First-principles data

rev-vdW-DF2 gives a stack of α-In2Se3 (fourfold side down), α-In2Se3 (fourfold side down) and α-In2Se3 (fourfold side up) (bottom to top) in AbBcA CaAbC BaCcB stacking (stacking order: bottom → top, anions: uppercase) (remark: not checked against measurements; rough, as the gap is nearly or fully closed) an interlayer E_bind (per interface) of 16.94 meV Å⁻², a dipole potential step (upper vacuum relative to lower vacuum) of -679.4 mV and an out-of-plane 2D polarisation (positive upwards) of -6.016 pC/m. DD-r2SCAN predicts that a pair made of an oxygen vacancy and an oxygen vacancy in hafnium oxide (HfO₂) (space group Pca2₁, #29) (minimum-energy configuration at every charge state) (remark: the pair may not be bound; not checked against measurements) has a lowest principal value of the elastic dipole tensor for q = +4, E_F = E_VBM (positive = expansive) of -6.3 eV, a middle eigenvalue of the elastic dipole tensor, charge state +4, E_F at the valence band maximum (positive for lattice expansion) of -1.1 eV and a highest principal component of the elastic dipole tensor, P_max (charge state +4, Fermi level at the valence band maximum, positive for expansion of the host) of 6.9 eV. HSE06-D3(BJ)//r2SCAN+rVV10 predicts that the reaction O-H* + MoOCl4 → O-MoOCl3* + HCl (first ligand exchange) on hydroxyl-covered α-Al₂O₃(0001) surface bearing 15.3 bridging OH groups nm⁻² (slab model with a 1.37 nm² lateral cell) (remark: r2SCAN+rVV10 missed its lab check on barriers; a lower path may exist) has an activation barrier from an intermediate of 0.50 eV, a TS energy vs. separated reactants of -0.55 eV, a reverse barrier relative to an intermediate state of 0.80 eV and an overall energy barrier including desorption (largest rise from any state to a later one) of 0.85 eV. ωB97M-V/SMD//B3LYP-D4 predicts that the first transition state in the aqueous cleavage of the Zn-O bond of Zn(OH)(H2O)2-OZn(OH)(H2O)2 (a cluster model of an oxide of In, Ga, Zn or Sn, such as IGZO or ITO) by HF (3 further explicit waters, etchant at 1 mol/L, a path on which the metal first binds the new group; at this point: Zn-F forms) has a Zn–O(leaving group) Wiberg bond index of 0.21, an IAO charge on the central Zn atom of 1.56 e, a q_IAO(leaving O) of -1.16 e and a Wiberg bond order of the Zn–F bond being formed of 0.04. ωB97X-D3(BJ) predicts that the gas-phase reaction CH3CH2OH + cyclo[OSiH2OSiH2OSiH2] → CH3CH2OSiH2OSiH2OSiH2OH (second reactant: a molecular model of a siloxane ring of three Si; surface modeled: silica) has a net atomic charge on the product's reaction-site Si from Hirshfeld population analysis of 0.48 e. r2SCAN molecular dynamics predicts that the recoil ejection of SiF from the surface of (100) silicon substrate, originally bare with buckled dimers in a p(2×2) pattern, that has taken up 0.8 × 10¹⁴ HF/cm² (T = 0 K, supercell area 1.18 nm², one trajectory following a 8.317 eV outward normal recoil of the whole SiF species, with its Si atom 1.49 Å deeper than the topmost atom and 3 Si–Si bonds to the surface) has a displacement of the most displaced slab atom as the departing SiF clears the surface of 1.35 Å. transition-state theory on rev-vdW-DF2//r2SCAN+rVV10 gives the reaction HfCp(NMe2)3 → C11H22HfN3* + H* (by C-H scission; HfCp(NMe2)3 = (cyclopentadienyl)tris(dimethylamido)hafnium) at a full inhibitor layer of (dimethylamino)trimethylsilane (bound by SiMe3(NMe2) → SiC5H14N* + ½ H2; 1.9 per nm²) on bare Ru(0001) (1.57 nm² cell, gas at 10 Pa) (remark: not checked against measurements; an unconfirmed saddle; assumes that the H is carried off; the inhibitors move aside, over an unknown barrier; with estimated vibrations) a base-10 logarithm of the per-site net rate in s⁻¹ at 150 °C, assuming no competing reactions of -12.9, a base-10 logarithm of the per-site net rate in s⁻¹ at 250 °C, assuming no competing reactions of -11.8 and a base-10 logarithm of the per-site net rate in s⁻¹ at 350 °C, assuming no competing reactions of -11.0. transition-state theory on r2SCAN+rVV10 predicts that the reaction Ru(acac)2(CO)2 → Ru(acac)2(CO)* + CO (Ru(acac)2(CO)2 = bis(acetylacetonato)dicarbonylruthenium) at a full inhibitor layer of acetic acid (bound by AcOH + OH* → C2H3O2* + H2O; 3.4 per nm²), less one molecule per cell, on a-SiO₂ with a surface OH coverage of 4.1 per nm² (supercell area 1.45 nm², p_gas = 10 Pa) (remark: not checked against measurements; one patch of a glass that a learned potential made; the slab has a lower form; with estimated vibrations) has a base-10 logarithm of the per-site net rate in s⁻¹ at 150 °C, assuming no competing reactions of -18.4, a base-10 logarithm of the per-site net rate in s⁻¹ at 250 °C, assuming no competing reactions of -15.6 and a base-10 logarithm of the per-site net rate in s⁻¹ at 350 °C, assuming no competing reactions of -13.7. rev-vdW-DF2 gives Ta(OMe)5 adsorbed on bare Cu(111) (molecular adsorption, coverage 0.67 nm⁻²) a min. d(Ta–Cu), adsorbate Ta to surface Cu of 2.85 Å. RPBE//rev-vdW-DF2 predicts that BCl₂(a) → BCl(a) + Cl(a) on the Rh(111) facet has an E_a from the adsorbed reactant of 0.13 eV. HSE06 on r2SCAN+rVV10 geometries predicts that non-polar orthorhombic (Pbcn) HfO2 with Zr on 25% of the cation sites, with the dopants filling adjacent cation planes in turn, normal to the polar phase's a axis (stress-free, Hf24Zr8O64 cell) (remark: not checked against measurements) has a relative energy with respect to the ferroelectric Pca2_1 phase of 7.3 meV per formula unit. r2SCAN + Boltzmann transport with a constant mean free path predicts that C15 RbBi₂ (at the r2SCAN equilibrium geometry) (remark: this method missed its lab check; without dispersion, so weakly bound layers or chains may lie too far apart; the bands' parts of the mean Hall coefficient nearly cancel, so unequal scattering could change even its sign) has an apparent charge-carrier density from the modulus of the mean Hall constant at 295 K of 11.4 ×10²² cm⁻³ and a μ_H/λ at 295 K (mean free path λ in nm) of 0.372 cm²/(V s). CCSD(T)//PBE0-D3(BJ) gives the gas-phase reaction V(NtBu)(NH2)3 → V(NtBu)(NH2)2 + NH2 (remark: not checked against measurements) a bond dissociation enthalpy (BDE) at 298 K of 322.4 kJ mol⁻¹. r2SCAN+rVV10 gives ZrO₂ (polar orthorhombic Pca2₁) doped with Y on 6.25% of the cation sublattice and charge-balanced by vacancies on 1.56% of O sites (Zr₃₀Y₂O₆₃ SQS (one configuration), (111) film strained biaxially by 0%, collective polarization reversal with role reversal of polar and spacer layers) a V_TS per cation of 34.19 Å^3 and a computed bandgap (at the transition state) of 4.03 eV. rev-vdW-DF2 predicts that the band of the N-H stretch of hydrogen-bonded NH2 bonded to two Si (the higher in wavenumber of 2 such; one mode per cell) at the reacting site after the step N-H* + MoCl5 → N-MoCl4* + HCl on β-Si₃N₄(0001) with 6.0 NH₂/nm² and 6.0 NH/nm² (computational cell 1.5 nm² in area) (remark: the product may have lower forms) has a mean bond distance of the stretching bonds of 1.046 Å. PBEsol on r2SCAN geometries gives 1/6[112̄](111) slip in Al (space group Fm3̄m, #225) (generalized planar fault energy path for twinning, starting from an existing ISF, slip on the adjacent plane) (remark: not checked against measurements) an unstable stacking-fault energy with the perfect crystal as zero, atoms relaxed only normal to the slip plane of 221 mJ/m² and a generalized stacking fault energy (GSFE) at the end of the slip path, referenced to the perfect crystal, relaxed only normal to the fault plane of 118 mJ/m².